The (001) surface of Sc3Rh (space group Pnma) (9.0 Å film) was studied in hybrid DFT (HSE06), where its average DOS within approximately ±0.2 eV of the Fermi level equals 0.636 states/eV per atom.
Within MACE-MPA-0 (machine-learned potential), Be4ZnCd3S2Te6 (space group Fmm2, #42) is found to have a speed of sound (shear waves, polycrystal) of 2.007 km/s and a Debye temperature from elastic constants of 226.2 K.
Within r2SCAN+D3(BJ)-ATM, Na substituting for Mg in MgPd3O6 (space group Cmmm) (1 in 4) is found to have a substitutional energy of 3.42 eV.
ordered Zr0.5Ti1.5N (space group Amm2, #38) was studied in MACE-MPA-0 (machine-learned potential), where its lowest zone-center optical phonon frequency (negative if imaginary) equals 64.80 cm⁻¹.
Ge replacing Sb in Ti6CSb (space group R-3, #148) (1-in-4 replacement) was studied in hybrid DFT (HSE06), where its average DOS within approximately ±0.4 eV of the Fermi level equals 0.410 states/eV per atom.
Within DFT-PBEsol, a neutral Rb-site vacancy (12-fold site) in Rb3NaBe2F8 (space group P-3m1, #164) (28-atom simulation cell, with respect to the elemental phases) is found to have a defect formation enthalpy ΔH_f of 6.62 eV.
Within DFT (r2SCAN), a (110)-oriented surface of LaSO (space group Cmce, #64) (slab thickness = 10.7 Å) is found to have an electron affinity of 1.60 eV.
Within r2SCAN+D3(BJ)-ATM, Ag2SnSe3 (space group Cmc21, #36) is found to have a V/N of 27.5 A^3/atom.
A (100)-oriented surface of Ce2Pd2Cd (space group P4/mbm, #127) (slab thickness = 7.7 Å) was studied in DFT-PBEsol, where its surface energy per unit area equals 1.40 J/m².
A thin film exposing the (100) face of BaGaAlTe4 (around 8 Å in thickness, indices relative to the ordered structure's axes) was studied in hybrid DFT (HSE06), where its calculated E_gap equals 2.35 eV.
Within DFT (r2SCAN), In substituting for Mg (4-fold site) in Mg9Si5 (space group P63/m) (1 in 18) is found to have an average DOS within approximately ±0.4 eV of the Fermi level of 0.208 states/eV per atom.
Pb3SSeTe (space group C2/m, #12) was studied in SevenNet-0 (machine-learned potential) (remark: without LO-TO splitting), where its highest Γ-point phonon frequency equals 170 cm⁻¹.
Within MS0, Hf3Sn5B4N4 (space group Cm, #8) is found to have an average DOS within approximately ±0.4 eV of the Fermi level of 0.290 states/eV per atom.
Within rev-vdW-DF2, a (010)-oriented surface of Sc3TaNb2C6 (space group C2/m, #12) (slab thickness = 9.5 Å) is found to have a work function Φ of 3.76 eV.
Zr replacing Nb (site 3 of 3) in Ta7Nb5 (space group Cmmm, #65) (1-in-10 replacement) was studied in DFT-PBEsol, where its substitutional energy equals 0.39 eV.
A (10-10)-oriented surface of Y3PtPd2Sn3 (space group P-62m, #189) (slab thickness = 19.3 Å) was studied in DFT-PBEsol, where its average DOS within approximately ±0.2 eV of the Fermi level equals 0.493 states/eV per atom.
MgLa9Sn2 (space group P4/mmm, #123) was studied in r2SCAN+SOC (remark: doubtful: the average over energy may be far from the value at the Fermi level itself, and can even change the other way), where its average DOS within approximately ±0.4 eV of the Fermi level equals 1.227 states/eV per atom.
A (10-10)-oriented surface of Y4PdZn2Al (space group R-3m, #166) (slab thickness = 4.3 Å) was studied in DFT-PBEsol, where its surface energy per unit area equals 1.31 J/m².
Within SOGGA, SnWMoS6 (space group Cm, #8) (remark: doubtful) is found to have a harmonic mean of the directional hole effective masses of 3.613 m0.
Within hybrid DFT (HSE06), the (010) surface of Sr6S5Se (space group C2/m) (19.1 Å film) is found to have an IP of 4.63 eV.
Hf3Nb6Al5Hg (space group Amm2, #38) (middle one of the dopant pairs) was studied in DFT-PBEsol, where its average DOS within approximately ±0.4 eV of the Fermi level equals 0.726 states/eV per atom and its pair interaction energy (negative = attractive) equals -0.129 eV.
Within hybrid DFT (HSE06), Mg2VO4 (space group Fd-3m) is found to have an average DOS within approximately ±0.4 eV of the Fermi level of 0.000 states/eV per atom and a maximum local spin moment of 0.817 μB.
Within TM, thortveitite-type Sc2Ge2O7 (remark: doubtful: it includes the strain energy of another functional's geometry) is found to have a ΔH_f of -2.62 eV/atom.
Ag8Sb (space group I4/mmm, #139) was studied in MACE-MPA-0 (machine-learned potential), where its V/N equals 18.8 A^3/atom.
A (110)-oriented surface of Nb2CrRu (space group P4/mmm, #123) (slab thickness = 4.4 Å) was studied in DFT (r2SCAN), where its surface energy per unit area equals 2.44 J/m².
Zr4AuIn3 (space group P4/mmm, #123) was studied in DFT-PBEsol, where its V/N equals 20.6 A^3/atom.
A 2D sheet of Na2TcI6 (space group R-3, #148) (1 monolayer) was studied in rVV10, where its cleavage energy equals 0.35 J/m².
A (10-10)-oriented surface of Y6MnSn2 (space group P-62m, #189) (slab thickness = 20.9 Å) was studied in hybrid DFT (HSE06) (remark: doubtful: it includes the strain energy of another functional's geometry), where its surface energy per unit area equals 1.07 J/m².
Within PET-MAD-S 1.6 (machine-learned potential), Al4Te3SSe2 (space group Cm, #8) is found to have a ΔH_f of -0.78 eV/atom.
Within DFT-PBEsol, ZrW6B7 (space group C2/c, #15) (dopants on mutually distant sites) (remark: doubtful) is found to have a pair interaction energy (negative = attractive) of 0.034 eV.
Within DFT (r2SCAN), Li replacing Ga (site 1 of 2) in MgGa3 (space group I4/mmm, #139) (Li doping level: 3.7%) is found to have a length of lattice vector a of 4.104 Å, a unit cell dimension c of 8.444 Å, a mean dopant-site bond length (CN = 12) of 2.914 Å and a ΔV/V (per-atom volumes) of -0.326 %.
Within DFT (r2SCAN), Ni replacing Au (4-fold site) in BaAu3Ge (space group C2/m, #12) (1-in-18 replacement) is found to have an average DOS within approximately ±0.4 eV of the Fermi level of 0.371 states/eV per atom.